DFT results

Compound	Case	Functional	Remark	Result
Pca2_1 HfO2 (101) slab in vacuum (8 cation layers)	polar axis along c, 1 H2O adsorbed on each surface per 36 Å² cell	r2SCAN+rVV10	not checked against measurements; it may have no barrier to the lower form; only metastable	CN_eff (cation layer 7 from the polarization's positive face) 6.2; CN_eff (cation layer 8 from the polarization's positive face) 5.5
Pca2_1 ZrO2 (011) slab in vacuum (8 cation layers)	in-plane lattice biaxially strained by -1.5%, c is the polar axis, negative face decorated with H⁺ and positive face with OH⁻, each at 1 per 37 Å²	r2SCAN+rVV10	not checked against measurements	CN_eff (cation layer 7 from the polarization's positive face) 6.8; CN_eff (cation layer 8 from the polarization's positive face) 5.3
Pca2_1 Hf0.5Zr0.5O2 (110) slab in vacuum (8 cation layers)	polar c axis, alternating Hf and Zr planes, 3 O adsorbed as peroxide on each surface per 37 Å² cell	r2SCAN+rVV10	not checked against measurements	effective CN in cation plane 7, counted from the surface of higher vacuum energy 6.7; effective CN in cation plane 8, counted from the surface of higher vacuum energy 6.9